Computed values

## InLaO3 (space group Ia-3), random alloy
HSE results
remark: The cell didn't keep the structure that is given, since its atoms moved up to 0.9 Å from their sites, so its values are those of a distorted form
calculated E$_g$ (with SOC): 3.43 eV

## AgIn$_x$Ga$_{1-x}$Se$_2$ (x = 0.25) (space group I$\bar{4}$2d), randomly substituted solid solution
HSE results
calculated E$_g$ (with SOC): 1.25 eV
calculated bandgap bowing coefficient b: 0.12 eV